Calculated properties

## gehlenite C2AS
DFT (r2SCAN) results
Pugh's ductility index (B/G): 1.93
P-wave velocity VP: 7.88 km/s
shear-wave speed cs: 4.36 km/s
average sound velocity: 4.86 km/s
Debye temperature: 626 K
κL,min: 1.7 W m-1 K-1

## Zn₃RuZr₄ (P4/mmm)
DFT (r2SCAN) results
remark: metallic, and in good metals electrons carry most of the heat
Pugh's ductility index (B/G): 2.34
P-wave velocity VP: 5.18 km/s
shear-wave speed cs: 2.70 km/s
average sound velocity: 3.03 km/s
Debye temperature: 343 K
κL,min: 0.86 W m-1 K-1

## PaBr11 (P-1)
r2SCAN+rVV10 results
Pugh's ductility index (B/G): 2.50
P-wave velocity VP: 2.02 km/s
shear-wave speed cs: 1.03 km/s
average sound velocity: 1.16 km/s
Debye temperature: 105 K
κL,min: 0.21 W m-1 K-1

## PrNaSe₂ (R3̄m)
r2SCAN+rVV10 results
Pugh's ductility index (B/G): 1.55
P-wave velocity VP: 3.90 km/s
shear-wave speed cs: 2.30 km/s
average sound velocity: 2.55 km/s
Debye temperature: 252 K
κL,min: 0.52 W m-1 K-1

## magnesium gallate (Cm)
DFT (r2SCAN) results
Pugh's ductility index (B/G): 2.01
P-wave velocity VP: 7.73 km/s
shear-wave speed cs: 4.23 km/s
average sound velocity: 4.72 km/s
Debye temperature: 648 K
κL,min: 1.9 W m-1 K-1

## GaAu₂Mg₃ (P4/mmm)
DFT (r2SCAN) results
remark: metallic, and in good metals electrons carry most of the heat
Pugh's ductility index (B/G): 3.03
P-wave velocity VP: 3.59 km/s
shear-wave speed cs: 1.72 km/s
average sound velocity: 1.93 km/s
Debye temperature: 220 K
κL,min: 0.57 W m-1 K-1

## In₁₂MgLa₄ (Im3̄m)
DFT (r2SCAN) results
remark: metallic, and in good metals electrons carry most of the heat
Pugh's ductility index (B/G): 2.30
P-wave velocity VP: 3.49 km/s
shear-wave speed cs: 1.83 km/s
average sound velocity: 2.05 km/s
Debye temperature: 203 K
κL,min: 0.44 W m-1 K-1

## Sn₄AsTeSe₂ (P2/m)
r2SCAN+rVV10 results
remark: metallic, and in good metals electrons carry most of the heat
Pugh's ductility index (B/G): 2.12
P-wave velocity VP: 3.81 km/s
shear-wave speed cs: 2.05 km/s
average sound velocity: 2.29 km/s
Debye temperature: 227 K
κL,min: 0.49 W m-1 K-1

## NbO₅As (Pna2₁)
DFT (r2SCAN) results
Pugh's ductility index (B/G): 1.38
P-wave velocity VP: 5.35 km/s
shear-wave speed cs: 3.24 km/s
average sound velocity: 3.59 km/s
Debye temperature: 430 K
κL,min: 1.1 W m-1 K-1

## Ta₂Se₃ (C2/m)
DFT (r2SCAN) results
remark: metallic, and in good metals electrons carry most of the heat
Pugh's ductility index (B/G): 1.50
P-wave velocity VP: 3.53 km/s
shear-wave speed cs: 2.09 km/s
average sound velocity: 2.32 km/s
Debye temperature: 252 K
κL,min: 0.57 W m-1 K-1

## Pb3P2S8 (P213)
r2SCAN+rVV10 results
Pugh's ductility index (B/G): 1.94
P-wave velocity VP: 2.99 km/s
shear-wave speed cs: 1.65 km/s
average sound velocity: 1.84 km/s
Debye temperature: 187 K
κL,min: 0.41 W m-1 K-1

## Ga₂PdMn (P4/mmm)
DFT (r2SCAN) results
remark: metallic, and in good metals electrons carry most of the heat
Pugh's ductility index (B/G): 2.48
P-wave velocity VP: 4.56 km/s
shear-wave speed cs: 2.33 km/s
average sound velocity: 2.62 km/s
Debye temperature: 320 K
κL,min: 0.87 W m-1 K-1

## RhInSr₂O₅ (Cmc2₁)
DFT (r2SCAN) results
Pugh's ductility index (B/G): 2.39
P-wave velocity VP: 4.89 km/s
shear-wave speed cs: 2.54 km/s
average sound velocity: 2.84 km/s
Debye temperature: 351 K
κL,min: 0.96 W m-1 K-1

## L21 SnTiRu₂
DFT (r2SCAN) results
Pugh's ductility index (B/G): 1.83
P-wave velocity VP: 6.23 km/s
shear-wave speed cs: 3.50 km/s
average sound velocity: 3.90 km/s
Debye temperature: 468 K
κL,min: 1.2 W m-1 K-1

## Au₇Mn (Fm3̄m)
DFT (r2SCAN) results
remark: metallic, and in good metals electrons carry most of the heat
Pugh's ductility index (B/G): 8.08
P-wave velocity VP: 3.13 km/s
shear-wave speed cs: 1.02 km/s
average sound velocity: 1.16 km/s
Debye temperature: 134 K
κL,min: 0.43 W m-1 K-1

## Co₂YP₂ (I4/mmm)
DFT (r2SCAN) results
remark: metallic, and in good metals electrons carry most of the heat
Pugh's ductility index (B/G): 1.41
P-wave velocity VP: 6.82 km/s
shear-wave speed cs: 4.12 km/s
average sound velocity: 4.55 km/s
Debye temperature: 566 K
κL,min: 1.5 W m-1 K-1

## Ti₄Cr₃SrO₁₂ (Im3̄)
r2SCAN+U results
Pugh's ductility index (B/G): 1.83
P-wave velocity VP: 8.76 km/s
shear-wave speed cs: 4.93 km/s
average sound velocity: 5.48 km/s
Debye temperature: 743 K
κL,min: 2.1 W m-1 K-1

## CuGdGe (P6₃/mmc)
DFT (r2SCAN) results
remark: metallic, and in good metals electrons carry most of the heat
Pugh's ductility index (B/G): 1.60
P-wave velocity VP: 4.55 km/s
shear-wave speed cs: 2.66 km/s
average sound velocity: 2.95 km/s
Debye temperature: 326 K
κL,min: 0.76 W m-1 K-1

## Mg₂RhO₅B (Pbam)
DFT (r2SCAN) results
Pugh's ductility index (B/G): 1.96
P-wave velocity VP: 7.97 km/s
shear-wave speed cs: 4.39 km/s
average sound velocity: 4.90 km/s
Debye temperature: 685 K
κL,min: 2.1 W m-1 K-1

## double perovskite RuDySr₂O₆
DFT (r2SCAN) results
Pugh's ductility index (B/G): 2.08
P-wave velocity VP: 6.20 km/s
shear-wave speed cs: 3.36 km/s
average sound velocity: 3.75 km/s
Debye temperature: 467 K
κL,min: 1.3 W m-1 K-1

## WNb₄Se₁₀ (R3m)
r2SCAN+rVV10 results
remark: metallic, and in good metals electrons carry most of the heat
Pugh's ductility index (B/G): 1.68
P-wave velocity VP: 3.51 km/s
shear-wave speed cs: 2.02 km/s
average sound velocity: 2.25 km/s
Debye temperature: 238 K
κL,min: 0.53 W m-1 K-1

## In₃Ca₉N₂ (P3̄m1)
DFT (r2SCAN) results
Pugh's ductility index (B/G): 1.24
P-wave velocity VP: 4.96 km/s
shear-wave speed cs: 3.09 km/s
average sound velocity: 3.40 km/s
Debye temperature: 339 K
κL,min: 0.69 W m-1 K-1

## Al₃AuIr₂Hf₃ (P6̄2m)
DFT (r2SCAN) results
remark: metallic, and in good metals electrons carry most of the heat
Pugh's ductility index (B/G): 2.02
P-wave velocity VP: 4.77 km/s
shear-wave speed cs: 2.61 km/s
average sound velocity: 2.91 km/s
Debye temperature: 334 K
κL,min: 0.83 W m-1 K-1

## In₄MgLa₁₅ (P4/mmm)
DFT (r2SCAN) results
remark: metallic, and in good metals electrons carry most of the heat
Pugh's ductility index (B/G): 1.70
P-wave velocity VP: 3.12 km/s
shear-wave speed cs: 1.79 km/s
average sound velocity: 1.99 km/s
Debye temperature: 185 K
κL,min: 0.36 W m-1 K-1